{"formula": "PdRhO4", "sg": "Fdd2, #43", "xc": "r2SCAN", "heat of formation [eV atom⁻¹]": -0.69}
{"formula": "Rb5PTe", "sg": "P4/mmm", "xc": "r2SCAN+rVV10", "atomic volume [Å^3/atom]": 41.2}
{"formula": "FeRu2Ir9", "sg": "P4/mmm, #123", "case": "iridium-193 Mössbauer spectra", "xc": "r2SCAN", "average isomer shift relative to Ir metal [mm/s]": 0.40}
{"formula": "Ba2RhIn", "sg": "Amm2, #38", "xc": "r2SCAN", "absorption cross section per particle volume (C_abs/V) for a small sphere immersed in water, 400 to 700 nm [μm²/μm³]": 24, "absorption cross section per particle volume (C_abs/V) for a small sphere immersed in water, 700 to 1350 nm [μm²/μm³]": 6.5}
{"formula": "Sc2PdGa9", "sg": "P4/mmm, #123", "xc": "r2SCAN", "Sc 3d projected DOS at the Fermi level (states/eV per Sc atom)": 0.44, "Pd 4d projected DOS at the Fermi level (states/eV per Pd atom)": 0.17, "Ga 4s projected DOS at the Fermi level (states/eV per Ga atom)": 0.084, "Ga 4p projected DOS at the Fermi level (states/eV per Ga atom)": 0.17}
{"formula": "K2Li4BiSb", "sg": "Pmm2", "xc": "r2SCAN+rVV10", "distance to the convex hull [meV per atom]": 1, "crystal binding energy relative to isolated atoms [eV atom⁻¹]": 2.35, "calculated density [g/cm³]": 3.27, "formation energy with SOC [eV atom⁻¹]": -0.633}
{"formula": "SrZrN2", "sg": "P4/nmm", "xc": "r2SCAN", "hole eff. mass (ab plane) [m_0]": 0.48, "c-axis hole effective mass [m_0]": 4.8}
{"formula": "Ra2NF", "sg": "R-3m, #166", "xc": "r2SCAN+rVV10 shifted to the HSE06 gap", "calculated absorption onset relative to the band gap [eV]": 0.33, "direct absorption onset at α = 10 μm⁻¹ [eV]": 2.87, "direct absorption coefficient at 589 nm [per μm]": 1.7, "ideal solar cell efficiency η (thickness L = 0.5 μm, direct absorption) [%]": 20.1}
{"formula": "C7H7NO6Zn", "sg": "C2/c", "xc": "r2SCAN+rVV10 shifted to the HSE06 gap", "direct absorption onset at α = 1 μm⁻¹ [eV]": 5.08, "calculated absorption onset relative to the band gap [eV]": 0.29, "direct absorption onset at α = 10 μm⁻¹ [eV]": 5.63, "direct absorption coefficient at 589 nm [per μm]": 0.00, "ideal solar cell efficiency η (thickness L = 0.5 μm, direct absorption) [%]": 0.0}
{"formula": "Ba3WN4", "sg": "Pnma, #62", "xc": "r2SCAN", "atomic volume [Å^3/atom]": 19.9}
{"formula": "Sr2Pd4In3Sb", "sg": "P-4m2, #115", "xc": "r2SCAN", "spectral extent of optical hyperbolicity [eV]": 0.00, "interband ε_2 averaged over 800–2500 nm": 41}
{"formula": "K3NaAu2As2", "sg": "Pm, #6", "xc": "HSE06", "calculated direct gap E_g^dir [eV]": 1.47, "calculated E_gap with SO coupling [eV]": 1.23, "calculated minimum direct band gap with spin-orbit coupling [eV]": 1.39}
{"formula": "SrMgIn2", "sg": "P4/mmm, #123", "xc": "r2SCAN", "reflectivity for light of wavelength 450 nm [%]": 61, "reflectivity for light of wavelength 550 nm [%]": 57, "reflectivity for light of wavelength 633 nm [%]": 70, "reflectivity for light of wavelength 650 nm [%]": 72}
{"formula": "Zr2RhIrGe2", "sg": "Pmc2_1, #26", "xc": "r2SCAN", "plasma frequency [eV]": 2.91, "root-mean-square Fermi velocity [×10⁵ m/s]": 3.02, "ρ_0 × λ [×10⁻¹⁶ Ω m²]": 18.3, "lowest Drude plasma frequency [eV]": 2.55, "maximum plasma frequency [eV]": 3.32, "resistivity–mean free path product along the best axis [×10⁻¹⁶ Ω m²]": 15.2}
{"formula": "Pd3Cu5", "sg": "Cmmm, #65", "xc": "r2SCAN", "Re ε_r at 633 nm wavelength": -9.5, "dielectric loss factor ε″ at 633 nm wavelength": 18}
{"formula": "Sc2S3", "sg": "Pnma", "xc": "r2SCAN", "atomic volume [Å^3/atom]": 19.9}